{"formula": "C18H12Br2MnN6", "sg": "P-1", "xc": "r2SCAN + SOC", "m_orb(Mn) for M ∥ [−0.87 1 0.37] [μB]": 0.008, "m_orb(Mn) for M ∥ [1 0.70 0.35] [μB]": 0.004}
{"formula": "Ba7Ti2Nb4O21 (barium titanium niobium oxide)", "sg": "R-3m", "xc": "r2SCAN meta-GGA", "hull distance [meV atom⁻¹]": 1, "cohesive energy [eV/atom]": 6.47, "ρ [g/cm^3]": 6.14}
{"formula": "diindium trioxide", "sg": "C2/m", "xc": "r2SCAN shifted to the HSE06 gap", "n_∞": 2.01, "electronic part of the relative permittivity (ε_el)": 4.05, "refractive index n (λ = 589 nm)": 2.09, "long-wavelength Δn": 0.022, "Δn(589 nm)": 0.010, "direct optical absorption onset E_onset at 1 μm⁻¹ [eV]": 2.67, "measured": "In2O3 (Ia-3): refractive index 2.1, electronic permittivity 4.5"}
{"formula": "TiCu2Zn intermetallic", "sg": "P4/mmm", "xc": "r2SCAN meta-GGA", "formation enthalpy [eV/atom]": -0.1}
{"formula": "K5InO4 (potassium indium oxide)", "sg": "Pmmn", "xc": "r2SCAN meta-GGA", "n-type DOS effective mass [mₑ]": 0.44, "electron effective density of states (Nc) at room temperature [cm⁻³]": 7.3e+18, "CB1–CB2 separation [eV]": 1.95, "hole eff. mass [mₑ]": 16, "hole DOS mass m_dh [mₑ]": 15, "N_v at room temperature [cm⁻³]": 1.4e+21}
{"formula": "palladous sulfate", "sg": "Cc", "xc": "r2SCAN+rVV10", "44 component of the elastic stiffness tensor in Voigt notation [GPa]": 4.3, "55 component of the elastic stiffness tensor in Voigt notation [GPa]": 4.8, "66 component of the elastic stiffness tensor in Voigt notation [GPa]": 125, "15 component of the elastic stiffness tensor in Voigt notation [GPa]": 3.9, "25 component of the elastic stiffness tensor in Voigt notation [GPa]": 2.0, "35 component of the elastic stiffness tensor in Voigt notation [GPa]": 2.6}
{"formula": "TiSnO4 (titanium tin oxide)", "sg": "I4_1md", "xc": "r2SCAN shifted to the HSE06 gap", "n_∞": 2.17, "electronic part of the relative permittivity (ε_el)": 4.73, "refractive index n (λ = 589 nm)": 2.25, "long-wavelength Δn": 0.144, "Δn(589 nm)": 0.152, "Abbe number (ν_d)": 22}
{"formula": "NiIr2Zn5", "sg": "I4/mmm", "xc": "r2SCAN meta-GGA", "magnetic moment [μB/atom]": 0.0}